Calculated properties

Calculations on the reaction O-H* + Hf(NMe2)4 → O-Hf(NMe2)3* + HNMe2 (Hf(NMe2)4 = tetrakis(dimethylamido)hafnium) at a full inhibitor layer of trimethoxy(propyl)silane (bound by Si(nPr)(OMe)3 + H* → SiC5H13O2* + CH4O; 2.3 per nm²) on hydroxylated (-111) surface of monoclinic ZrO2, with 4.5 bridging OH groups per nm² (A = 1.33 nm², P = 10 Pa) with transition-state theory on rev-vdW-DF2//r2SCAN+rVV10 (remark: not checked against measurements; from a constrained structure, not a true saddle; with estimated vibrations) yield a Arrhenius activation energy of the reaction from the adsorbed state (250 °C) of 3.95 eV, a log10 of the rate constant of the reaction from the adsorbed state in s⁻¹ (250 °C) of -31.0 and a log10 of the reaction probability per collision (250 °C) of -46.1. With r2SCAN+rVV10, we obtain for rutile TiO2 with 1 Zr for Ti in 8 formula units ((101) film clamped to the lattice of IrO2, space group P-1) (remark: not checked against measurements; for one orientation of the dopants) a strain energy relative to the stress-free cell of 26.3 meV per formula unit, a mean in-plane stress (positive if tensile) of -6.7 GPa, a strain imposed on the film's plane through the basal lattice constant (positive if tensile) of -3.28 % and a strain imposed on the film's plane through lattice constant c (positive if tensile) of 5.63 %. With transition-state theory on r2SCAN+rVV10, we obtain for the reaction Ru(dmbd)(CO)3 → Ru(dmbd)(CO)2* + CO (Ru(dmbd)(CO)3 = tricarbonyl(2,3-dimethylbutadiene)ruthenium) on OH-terminated amorphous Al2O3 (7.2 OH nm⁻²) (A = 1.11 nm², P = 10 Pa) (remark: this method missed its lab check on sticking probabilities; one patch of a glass that a learned potential made; the slab has a lower form) a log10 of the net rate per site in s⁻¹, ignoring competing reactions (150 °C) of -9.2, a log10 of the net rate per site in s⁻¹, ignoring competing reactions (250 °C) of -7.8, a log10 of the net rate per site in s⁻¹, ignoring competing reactions (350 °C) of -6.8 and a log10 of the net rate per site in s⁻¹, ignoring competing reactions (450 °C) of -6.0. Calculations on the reaction Si-C + NH3 → Si-NH2 + H-C of one molecule with one Si-C bond in hydrogenated amorphous silicon carbonitride (SiCN:H) with 39% H (modelled as Si36N22C28H54) (at one 1.85 Å bond picked as typical, with the attacked Si bonded to 1 N and 3 C, and the leaving C to 1 H and 3 Si at angles of 104°, 111° and 116° to the bond) with r2SCAN+rVV10 (remark: not checked against measurements; the glass is a bond-switching model) yield an energy of the molecule beside the bond before it reacts (relative to the free gas and the empty glass) of -0.38 eV. Calculations on an O atom (of a hydroxyl; neighbours Zn at 2.03 Å (which has 4 O), Zn at 2.05 Å (4 O), Zn at 2.10 Å (4 O); H at 1.003 Å; 1.0 Å from the defect) at interstitial H (charge -1; as a hydroxyl; nearest metals Zn at 2.5 Å, Zn at 2.5 Å, Zn at 2.5 Å, Zn at 2.6 Å and Zn at 3.1 Å) in amorphous In-Ga-Zn-O (In:Ga:Zn = 1:1:4) with LAK on r2SCAN geometries (remark: such values missed their lab check; a learned potential made the glass; metals trap two of the electrons, and in HSE06 such forms are almost never as stable as charge +1) yield a quadrupole coupling C_Q of ¹⁷O of -4.29 MHz and a field-gradient asymmetry η of 0.42. Calculations on gadolinium–scandium co-doped tetragonal HfO2 (P42/nmc), on 6.25% and 6.25% of cation sites respectively, with 3.12% of O sites vacant as compensation (fully relaxed, single Hf28Gd2Sc2O62 SQS) with DFT-HSE06 (remark: not checked against measurements; the tetragonal cell is distorted, and is tetragonal only on average) yield a mean optical permittivity of 4.36. Calculations on P occupying an interfacial Si site in the coincidence-matched Si-terminated CoSi2(111)/β-Si3N4(0001) heterostructure (substitutional on Si (2.3 Å from the interface plane, one solute per 0.49 nm²), 4:1 commensurate cells, misorientation 0°, Si3N4 strains -1.2% and -1.2%) with DFT-r2SCAN (remark: not checked against measurements; an idealized interface, with no sites tried inside the Si3N4) yield a segregation energy from a substitutional site in bulk CoSi2 (negative if bound) of 0.06 eV. With DFT-HSE06, we obtain for interstitial H in amorphous In2O3 (180-atom sample no. 7, Fermi level at the conduction band minimum, against ½H2) (remark: a learned potential made the glass; the activation energy is too high, to judge by measurements) a lowest formation energy plus long-range migration barrier (charge +1) of -0.23 eV. Calculations on orthorhombic Ga4NiLu (No. 63) (geometry optimized at the r²SCAN level, axis convention a < c < b) with LAK + Boltzmann transport with a constant mean free path (remark: not checked against measurements) yield a transverse orbital magnetoresistance Δρ/ρ (averaged over three axes, with field times mean free path at 100 T nm) of 2.5 %, a transverse orbital magnetoresistance Δρ/ρ (averaged over three axes, with field times mean free path at 1000 T nm) of 53 %, a longitudinal orbital magnetoresistance Δρ/ρ (averaged over three axes, with field times mean free path at 100 T nm) of 1.5 % and a longitudinal orbital magnetoresistance Δρ/ρ (averaged over three axes, with field times mean free path at 1000 T nm) of 24 %. With rev-vdW-DF2, we obtain for the dissociation of adsorbed CH2OH into adsorbed CHOH and H on Ru(10-15) (remark: not checked against measurements) a reaction energy (each species adsorbed separately) of -0.15 eV. With CCSD(T)//ωB97X-D3(BJ), we obtain for the dipolar dissociation (DD) channel e⁻ + MoH2F2 → H⁻ + [MoHF2]⁺ + e⁻ (gas phase) (remark: not checked against measurements; a ground state's spin is unsure) a thermochemical threshold energy at 0 K of 10.84 eV. Calculations on polar orthorhombic HfO2 (space group 29) with cation-site Ca at 3.12% and compensating O vacancies on 1.56% of the O sublattice (polar-phase (001) in-plane lattice, ε∥ = +2%, this phase in its lowest-energy epitaxial orientation, single quasirandom Hf31CaO63 supercell) with r2SCAN+rVV10 yield an effective coordination number of Ca of 5.9, a mean bond length of Ca of 2.310 Å, an effective coordination number of Hf of 6.6, a mean bond length of Hf of 2.135 Å, an effective coordination number of O of 3.3 and a mean bond length of O of 2.137 Å. Calculations on a freestanding 0.62 nm (010) film of orthorhombic TiSi2 (No. 70) (a < b < c setting, 9 atomic planes, Si-terminated top and bottom, as-cut spacing of 0.72 Å to the next Ti plane) with DFT-r2SCAN (remark: not checked against measurements) yield an excess energy over the bulk crystal (0 K) of 0.524 eV/atom and an excess energy per nominal surface area (0 K) of 1.86 J/m². Calculations on Ir2Si (Pnma) (r2SCAN structure, axes b < a < c) with r2SCAN+SOC + Boltzmann transport with a constant relaxation time (remark: the same calculation in r2SCAN missed its lab check on Hall coefficients for a constant mean free path; a component's sign depends on the scattering that is assumed) yield an ordinary weak-field Hall coefficient at 295 K (negative if electron-like) (field along a) of 5.49 ×10⁻¹⁰ m³/C, an ordinary weak-field Hall coefficient at 295 K (negative if electron-like) (field along b) of 0.318 ×10⁻¹⁰ m³/C, an ordinary weak-field Hall coefficient at 295 K (negative if electron-like) (field along c) of 0.887 ×10⁻¹⁰ m³/C and an ordinary weak-field Hall coefficient at 295 K (negative if electron-like) (averaged over directions) of 2.23 ×10⁻¹⁰ m³/C. With harmonic transition-state theory on RPBE//rev-vdW-DF2, we obtain for the reaction CH3C(O)CHCCH2* → CH3C(O)CHCCH* + H* on Mo(321) a log10 of the forward rate constant in s⁻¹ (200 °C) of 11.2, a log10 of the forward rate constant in s⁻¹ (300 °C) of 11.6, a log10 of the forward rate constant in s⁻¹ (400 °C) of 11.9, a log10 of the backward rate constant in s⁻¹ (300 °C, per site at unit coverages) of -0.2 and a log10 of the reaction probability per collision from the gas (300 °C) of 0.0. With ωB97M-V//ωB97X-D3(BJ), we obtain for gaseous Zr(NCO)(OMe)3 (name: (isocyanato)trimethoxozirconium) a O 2p share of the orbital emptied by vertical ionization of 47 %, a N 2p share of the orbital emptied by vertical ionization of 44 % and a root-mean-square radius of the orbital emptied by vertical ionization of 2.4 Å. With HSE06 ΔSCF on r2SCAN+rVV10 geometries, we obtain for a Cl atom (no bond to the surface; accepting 3 H bonds from N) of reacted HCl (split into Cl (with no bond to the surface) and H (on N)) on amorphous Si3N4 with 4.3 NH2 and 4.3 NH per nm² (coverage 0.86 per nm²) (remark: not checked against measurements; one small patch, and a learned potential made the glass; the surface is metastable, as it has a lower form; other products may be lower) a core-level Cl 2p3/2 binding-energy shift (relative to Cl bonded to H in gaseous HCl) of -6.60 eV. Calculations on AlMe3 adsorbed on GaAs(100)-(2×2), ending in As-S pairs (coverage 0.78 per nm², reacted: split into AlC2H6 (on As and S) and CH3 (on As), 1 Al-C bond opened) with RPBE-D3//r2SCAN+rVV10 (remark: not checked against measurements; counts from the monomer, though the vapour can be largely dimers; other products may be lower) yield a reactive adsorption energy from the gas (negative if exothermic) of -1.39 eV. With RPBE on rescaled rev-vdW-DF2 geometries, we obtain for H substituting for one Rh atom at a depth of 4.3 Å in Rh(111) (H sits at the side of the vacancy, whose formation is included) (remark: the same calculation in rev-vdW-DF2 missed its lab check on pure metals) a substitution energy (H taken from gaseous ½ H2, Rh returned to solid Rh) of 1.84 eV. Calculations on the cobalt–platinum neutral-atom pair in isolation (zero of energy at infinitely separated atoms, lowest electronic state obtained) with scalar-relativistic MP2 (remark: not checked against measurements; lacks spin-orbit coupling, which matters here) yield an interaction energy (1 Å apart) of 147.3 eV, an interaction energy (1.1 Å apart) of 88.70 eV, an interaction energy (1.2 Å apart) of 53.34 eV, an interaction energy (1.3 Å apart) of 31.65 eV and an interaction energy (1.4 Å apart) of 18.31 eV. Calculations on an interstitial N2 molecule in amorphous In-Ga-Zn oxide (In:Ga:Zn = 2:1:2) (void-adjacent site where it sits as molecular N2 in charge state 0, neither N bonded to a metal, EF at the CBM, relative to N2 gas) with DD-PBE0 (remark: a learned potential made the glass; not checked against measurements; without dispersion; one site in one model) yield a formation energy (charge 0) of 0.44 eV. Calculations on the reaction TaI5* → TaI4* + I* on Al-terminated Al3Ta(110) with rev-vdW-DF2 yield a Ta-I distance in the transition state (breaking bond) of 3.58 Å, a magnitude of the transition state's imaginary frequency (rigid slab) of 28 cm-1, a net Bader charge on the adsorbate in the transition state of -1.92 e and a zero-point correction to the forward barrier of -0.01 eV. Calculations on gaseous Cr(C2Me2)(CO)5 (C2Me2: 2-butyne) with PBE0-D3(BJ) yield a dipole moment of 4.49 D, a HOMO energy of -6.38 eV, a computed HOMO-LUMO gap of 4.86 eV, a zero-point energy of 345.2 kJ/mol, a standard entropy at 298 K of 551 J/(mol K) and a harmonic wavenumber of the strongest infrared band of 2058 cm-1. Calculations on the etch step (*O)3SiF + HF(g) + HF(g) → (*O)2SiF2 + *OH + HF(g) (HF breaking the Si-O back bond, with a second HF as the proton's relay) on amorphous SiO2 with 1.4 free OH per nm² (at the Si that starts bonded to F at 1.58, O at 1.63, O at 1.63 and O at 1.65 Å, whose 1.65 Å bond breaks, 1.45 nm² cell) with HSE06-D3(BJ)//r2SCAN+rVV10 (remark: one patch of a glass that a learned potential made; one site of one small amorphous model; the surface is metastable, as it has a lower form) yield a computed gap of the thin slab with its surface states (before the step) of 6.94 eV, a highest occupied level of the slab (before the step, relative to vacuum) of -8.98 eV and a lowest unoccupied level of the slab (before the step, relative to vacuum) of -2.03 eV. With PBEsol + Boltzmann transport with a constant mean free path, we obtain for hexagonal CdBaGe (No. 194) (r2SCAN lattice parameters and atomic positions) (remark: the same calculation in r2SCAN missed its lab check; the mean Hall coefficient's sign depends on the scattering that is assumed; so anisotropic that a polycrystal's value can lie far from the mean) an ordinary weak-field Hall coefficient at 295 K (negative if electron-like) (field along a) of -44.8 ×10⁻¹⁰ m³/C, an ordinary weak-field Hall coefficient at 295 K (negative if electron-like) (field along c) of 13.7 ×10⁻¹⁰ m³/C and an ordinary weak-field Hall coefficient at 295 K (negative if electron-like) (averaged over directions) of -25.3 ×10⁻¹⁰ m³/C. Calculations on one vanadium atom on free-standing graphene with a single carbon vacancy whose 3 rim atoms are replaced by nitrogen with RPBE on r2SCAN+rVV10 geometries (remark: not checked against measurements; leaving the opening costs more) yield a barrier to pass through the sheet from where it lands of 2.47 eV. With DFT-r2SCAN, we obtain for Si substituting for Ti at the metastable form of the coincidence interface of C54 TiSi2(001) with N-terminated TiN(111) (substituting for Ti 0.7 Å from the interface plane, one antisite atom per 1.38 nm², matched at 7:19 surface cells, rotated by 4.2°, TiN strained by -3.1% and -3.6%, with a the shortest axis and c the longest) (remark: not checked against measurements; an idealized interface, with no sites tried inside the TiN; the clean interface may be only metastable) a segregation energy from a substitutional site in bulk TiSi2 (negative if bound) of -2.18 eV. With RPBE + harmonic transition-state theory on rescaled r2SCAN geometries and vibrations, we obtain for O migration by the interstitial mechanism in Ta (Im-3m) (remark: the same calculation in r2SCAN missed its lab check on diffusivities) a log10 of the diffusivity in m²/s (100 °C) of -18.6, a log10 of the diffusivity in m²/s (400 °C) of -13.4, a log10 of the diffusivity in m²/s (800 °C) of -10.9, an activation energy of diffusion (Arrhenius slope at 400 °C) of 0.87 eV and a log10 of the diffusion prefactor D0 in m²/s (400 °C) of -6.8. With HSE06 at r2SCAN's lattice, we obtain for the point defect P_i in 3C-GaP (charge +1, Cs symmetry, local vibrational mode: the 3rd highest of 6 found about its light atoms) (remark: further local modes may be missing) a harmonic wavenumber (64-site cell, one k-point) of 438 cm-1. With B2GP-PLYP-D3(BJ)//ωB97X-D3(BJ), we obtain for the gas-phase dissociative ionization e⁻ + HfCp(OH)2 → Hf(OH)2 + Cp⁺ + 2 e⁻ (remark: not checked against measurements) a thermochemical threshold energy at 0 K of 12.51 eV. Calculations on a silicon dangling bond back-bonded to three oxygen atoms near the interface of SiO2 with Si0.75Ge0.25(001) coherently strained to Si (3.6 Å into the amorphous SiO2 from interface 2, total charge 0, reaction: Si-H + H′2 → Si-H′ + HH′) with r2SCAN+rVV10 + transition-state theory with a kT/h prefactor (remark: one path at one site in one model; the same calculation in HSE06 missed its lab check) yield a log10 of the zero-point-corrected forward rate per second (at 125 °C) of -16.7, a log10 of the zero-point-corrected forward rate per second (at 400 °C) of -4.3, a log10 of the zero-point-corrected reverse rate per second (at 125 °C) of -20.9 and a log10 of the zero-point-corrected reverse rate per second (at 400 °C) of -6.9. With DFT-PBEsol, we obtain for magnesium-doped wurtzite ZnO, 25% of cation sites, column-ordered along the c direction (no external stress, supercell composition Zn36Mg12O48) (remark: not checked against measurements) a longitudinal sound speed along c at open circuit of 6.62 km/s.